DFT results

[HSE06-D3(BJ)//r²SCAN+rVV10] amorphous Si3N4 with 4.3 NH2 and 4.3 NH per nm², reaction N-H* + MoCl5 → N-MoCl4* + HCl at a full inhibitor layer of butanoic acid (bound by nPrCOOH + NH2* → C4H7O2* + NH3; 4.3 per nm²), 1.16 nm² cell (remark: not checked against measurements; from a constrained structure, not a true saddle; its edge-sharing tetrahedra may be unusually reactive; its electronic state is in doubt; one patch of a glass that a learned potential made; the slab has a lower form): activation barrier (from the adsorbed state) = 1.67 eV
[rev-vdW-DF2] the reaction cyclo[C(CHCH)CCHCHCH]* → cyclo[C(CCH)CCHCHCH]* + H* on Rh(211): C-H distance in the transition state (breaking bond) = 1.56 Å, magnitude of the transition state's imaginary frequency (rigid slab) = 802 cm-1, net Bader charge on the adsorbate in the transition state = -0.68 e, zero-point correction to the forward barrier = -0.14 eV
[r²SCAN+rVV10] a-Si2N2O (NH2: 1.7 nm⁻², OH: 3.4 nm⁻², NH: 3.4 nm⁻²), reaction Ru(tmm)(CO)3 → RuC7H6O3* (in which the surface's Si-N bond parts; Ru(tmm)(CO)3 = tricarbonyl(trimethylenemethane)ruthenium), 1.18 nm² cell (remark: not checked against measurements; its edge-sharing tetrahedra may be unusually reactive; one patch of a glass that a learned potential made; the slab has a lower form): reaction energy (from the separated reactants to the adsorbed products) = -0.68 eV
[RPBE//rev-vdW-DF2] SiFN(CH3)2 adsorbed on Si-terminated hexagonal MoSi2(10-11) (remark: the same calculation in rev-vdW-DF2 missed its lab check): formation energy (against CH4(g), NH3(g), SiH4(g), HF(g) and H2(g)) = 0.51 eV
[r²SCAN ΔSCF on r²SCAN+rVV10 geometries] bare bixbyite In2O3(111), surface O atom (bonded to 3 In; 0.4 Å below the surface's top heavy atom; one of 3 alike): core-level O 1s binding energy (from the vacuum level, calibrated to one measured line) = 534.51 eV, core-level O 1s binding-energy shift (relative to the substrate's own line) = -0.43 eV, initial-state part of the O 1s shift (relative to the substrate's own line) = -0.52 eV, final-state (screening) part of the O 1s shift (relative to the substrate's own line) = 0.09 eV
[transition-state theory on rev-vdW-DF2//r²SCAN+rVV10] methylated amorphous SiO2 with 2.8 Si-CH3/nm² and 1.4 OH/nm² (model of SiOCH), reaction Ru(tmm)(CO)3 → Ru(tmm)(CO)2* + CO (Ru(tmm)(CO)3 = tricarbonyl(trimethylenemethane)ruthenium) at a full inhibitor layer of benzoic acid (bound by PhCOOH + OH* → C7H5O2* + H2O; 0.7 per nm²), 1.45 nm² cell, gas at 10 Pa (remark: not checked against measurements; one patch of a glass that a learned potential made; the slab may have a lower form; with estimated vibrations): Arrhenius activation energy of the reaction from the adsorbed state (250 °C) = 1.69 eV, log10 of the rate constant of the reaction from the adsorbed state in s⁻¹ (250 °C) = -3.2, log10 of the reverse rate constant in s⁻¹ (250 °C) = 9.5, Arrhenius activation energy of desorption of the gaseous product (250 °C) = 0.29 eV, log10 of the rate constant of desorption of the gaseous product in s⁻¹ (250 °C) = 11.2, log10 of the reaction probability per collision (250 °C) = -16.6
[DFT (PBEsol)] epsilon-cobalt monosilicide, In_Si center (remark: not checked against measurements): change in formation energy at a hydrostatic volume change of -1.5% = 222 meV, change in formation energy at a hydrostatic volume change of +1.5% = -215 meV, change in formation energy at -2% biaxial strain in the (001) plane = 378 meV, change in formation energy at +2% biaxial strain in the (001) plane = -333 meV, change in formation energy at -1% strain under uniaxial stress along [100] = 66 meV, change in formation energy at +1% strain under uniaxial stress along [100] = -62 meV
[r²SCAN+rVV10//rev-vdW-DF2] cyclo-C(CH2)CHCHCHCH adsorption structure on Pt(111) (remark: the same calculation in rev-vdW-DF2 missed its lab check): adsorption energy (negative if bound) = -3.96 eV, formation energy (against CH4(g) and H2(g)) = 4.87 eV
[r2SCAN meta-GGA] cubic yttrium oxide in No. 206, diffusion of the F_O-V_O complex, path: the lowest for long-range travel, charge +1 (remark: not checked against measurements): migration barrier = 2.07 eV
[HSE06 on r²SCAN+rVV10 geometries] arsenic-doped 2H-MoSe2 (P63/mmc) at a doping concentration of 2.0×10²¹ cm⁻³ (6.25% of Se sites), bulk layered crystal, periodic array of neutral dopants, at the undoped r2SCAN+rVV10 lattice, no spin-orbit coupling (remark: not checked against measurements): number of free holes per dopant = 1, computed band gap of the undoped host = 1.388 eV
[r²SCAN ΔSCF on r²SCAN+rVV10 geometries] bare Ge(100), with buckled dimers (p(2×2)), O atom (bonded to 3 Ge of the surface) of reacted O2 (split into 2 × O (on Ge)), coverage 0.78 per nm² (remark: other products may be lower): core-level O 1s binding energy (from the vacuum level of the adsorbate-free surface, calibrated to one measured line) = 535.51 eV
[r²SCAN+rVV10//rev-vdW-DF2] SiH4* → SiH3* + H* on Mo(110) precovered with 2.9 (CH3)3CN/nm², 1.75 nm² cell (remark: the same calculation in rev-vdW-DF2 missed its lab check on clean surfaces' barriers): energy of the transition state relative to the gas-phase reactant = -2.49 eV
[PBEsol on HSE06 geometries] 4H-silicon carbide, Si_C center, 4H polytype, charge +1, spin 1/2, on the quasi-cubic site of C, about C1 symmetry, nucleus: Si with 4 C at 1.88 to 1.90 Å, 4.78 Å from the atom with the most spin: net spin on the atom (in its Voronoi cell) = 0.015 electrons
[r²SCAN+rVV10] zincblende GaN with 25% Sb cation substitution, stress-free, one quasi-random Ga36Sb12N48 cell: effective coordination number of Ga = 3.9, mean bond length of Ga = 1.963 Å, effective coordination number of Sb = 3.2, mean bond length of Sb = 2.142 Å, effective coordination number of N = 3.6, mean bond length of N = 1.985 Å
[r²SCAN+rVV10] one Ru atom on free-standing monolayer h-BN with a single B vacancy, where it lands (remark: this method missed its lab check): distance from the sheet's mid-plane = 1.27 Å
[rev-vdW-DF2//r²SCAN+rVV10] SiH3(NMe2) adsorbed on bare monoclinic HfO2(-111), coverage 0.76 per nm², intact (remark: not checked against measurements): adsorption energy (negative if bound) = -1.45 eV
[LAK with a full core hole on r²SCAN geometries] amorphous indium gallium zinc oxide with an atomic ratio of In:Ga:Zn = 3:1:1, O atom (neighbours Ga at 1.91 Å (which has 4 O), Zn at 2.01 Å (4 O), Zn at 2.02 Å (4 O), In at 2.47 Å (6 O)), defect-free, quenched sample 1, 1 eV broadening, energy scale calibrated to ZnO's measured peak (remark: not checked against measurements; a learned potential made the glass): peak cross-section of the O K-edge absorption (1st of 3 peaks) = 1.04 Mb, peak cross-section of the O K-edge absorption (2nd of 3 peaks) = 0.97 Mb, peak cross-section of the O K-edge absorption (3rd of 3 peaks) = 0.52 Mb
[B3LYP-D4/C-PCM] first transition state in the aqueous cleavage of the Si-O bond of Si(OH)3-OTi(OH)3 (a cluster model of a silicate of Ti) by HF2⁻, 3 further explicit waters, etchant at 1 mol/L, associative path; at this point: Si-F forms and H transfer: Si-O distance (bond to the leaving group) = 1.633 Å, magnitude of the imaginary frequency = 189 cm-1, Si-F distance (forming bond) = 2.218 Å, angle between the forming bond and the bond to the leaving group = 85 degrees
[r2SCAN meta-GGA] Tl at the Σ7 symmetric tilt GB with (321) boundary plane and [-111] rotation axis in fcc Au, substituting for Au 2.6 Å from the boundary plane, one solute atom per 0.95 nm² (remark: this method missed its lab check): segregation energy from a substitutional site in bulk Au (negative if bound) = -0.22 eV
[transition-state theory on r²SCAN+rVV10] hydroxylated ZrO2(-111) in the monoclinic phase, with 4.5 bridging OH/nm², reaction MoCl5 → MoCl4* + Cl* at a full inhibitor layer of bis(dimethylamino)dimethylsilane (bound by SiMe2(NMe2)2 + H* → SiC4H12N* + C2H7N; 2.3 per nm²), 1.33 nm² cell, gas at 10 Pa (remark: not checked against measurements; from a constrained structure, not a true saddle; the final products' energy is unknown; the reference layer relaxed to a lower form; with estimated vibrations): log10 of the net rate per site in s⁻¹, ignoring competing reactions (250 °C) = -32.7, log10 of the net rate per site in s⁻¹, ignoring competing reactions (400 °C) = -25.5, log10 of the net rate per site in s⁻¹, ignoring competing reactions (550 °C) = -20.9
[LAK on r²SCAN geometries] am-Ga2O3, Ga atom (neighbours O at 1.83, 1.83, 1.88 and 1.90 Å; nearest metal Ga at 2.99 Å; 2.45 Å from the defect) at interstitial H (charge 0; as unbonded H; nearest metals Ga at 2.4 Å, Ga at 2.4 Å, Ga at 2.5 Å, Ga at 2.7 Å and Ga at 3.0 Å) (remark: a learned potential made the glass; the isotropic part lacks core polarization; this form is never the stable one in HSE06): isotropic ⁶⁹Ga hyperfine coupling = -50.9 MHz, principal ⁶⁹Ga hyperfine value (smallest in size) = -49.7 MHz, principal ⁶⁹Ga hyperfine value (middle in size) = -51.1 MHz, principal ⁶⁹Ga hyperfine value (largest in size) = -51.9 MHz
[r²SCAN+rVV10] substitutional Se on the N site (Se_N) in freestanding monolayer h-BN (remark: such values missed their lab check): transition level above valence band (+1/0) = 2.50 eV, transition level relative to the vacuum level (+1/0) = -3.54 eV, transition level above valence band (0/-1) = 3.99 eV, transition level relative to the vacuum level (0/-1) = -2.06 eV
[binary-encounter-Bethe (BEB) theory on Hartree-Fock orbitals with an ωB97M-V threshold] gaseous BuPO3H2, name: butylphosphonic acid (remark: not checked against measurements): total electron-impact ionization cross section at 100 eV = 17.0 Å², total electron-impact ionization cross section at 200 eV = 14.1 Å², total electron-impact ionization cross section at 500 eV = 8.50 Å², total electron-impact ionization cross section at 1000 eV = 5.22 Å²
[PBE0-D3(BJ)] gaseous MgCpH: dipole moment = 1.22 D, HOMO energy = -7.03 eV, computed HOMO-LUMO gap = 6.78 eV, zero-point energy = 233.4 kJ/mol, standard entropy at 298 K = 300 J/(mol K), harmonic wavenumber of the strongest infrared band = 311 cm-1
[r²SCAN+rVV10] Ir adatom on Ru(0001) (remark: this method missed its lab check on barriers): hopping diffusion barrier in the easiest direction = 0.540 eV
[DFT (PBEsol)] ruthenium aluminide in No. 221, (5 4 -1) free surface, unreconstructed, vicinal to (110) (remark: not checked against measurements): work function = 4.7 eV
[CCSD(T)//ωB97X-D3(BJ)] gas-phase ion-pair formation e⁻ + SnMeF → SnF⁺ + CH3⁻ + e⁻ (remark: not checked against measurements): thermochemical threshold energy at 0 K = 9.61 eV
[r²SCAN+rVV10 with PBEsol's Born charges and ε∞] perovskite SrTiO3 supercell of 4 formula units with 1 Ti replaced by Ga and another 1 by Nb, lowest arrangement found, stress-free, space group P4, pseudocubic axes a ≤ b ≤ c, single domain at 0 K and fixed strain (remark: this method missed its lab check; functionals disagree on whether it's polar; the cell is polar, so this may be a frozen ferroelectric's response; omits the quantum motion that keeps real SrTiO3 non-polar): permittivity between fields of ±1 MV/cm (along b) = 117, polarization induced by 1 MV/cm (along b) = 10.25 μC/cm², energy density stored at 1 MV/cm (along b) = 3.89 J/cm³
[RPBE + defect scattering theory] hafnium disilicide in No. 63, O_i center (remark: not checked against measurements): residual resistivity in the dilute limit (averaged over directions) = 31.9 μΩ cm per at.%
[transition-state theory on optB88-vdW//r²SCAN+rVV10] bare (111) face of copper, reaction Hf(NMe2)4 → C8H23HfN4* + H* (by C-H scission; Hf(NMe2)4 = tetrakis(dimethylamido)hafnium) at a full inhibitor layer of thiophene (bound by thiophene → C4H3S* + ½ H2; 4.7 per nm²), less one molecule per cell,, 1.48 nm² cell, gas at 10 Pa (remark: not checked against measurements; a product has no bond to the surface, and might desorb; with estimated vibrations): log10 of the reverse rate constant in s⁻¹ (250 °C) = 9.1
[r2SCAN meta-GGA] amorphous indium gallium zinc oxide with an atomic ratio of In:Ga:Zn = 3:1:2, Zn atom (bonded to 5 O at 2.00 to 2.17 Å), defect-free, quenched sample 3 (remark: such values missed their lab check; a learned potential made the glass; the sign means little, as η is near 1): quadrupole coupling C_Q of ⁶⁷Zn = -16.5 MHz, field-gradient asymmetry η = 0.92
[ωB97X-D3(BJ)] gaseous AsH(SiH3)⁺, singlet, rearranged, cation of: hydrido(silyl)arsenic: Hirshfeld charge on the As atom = 0.24 e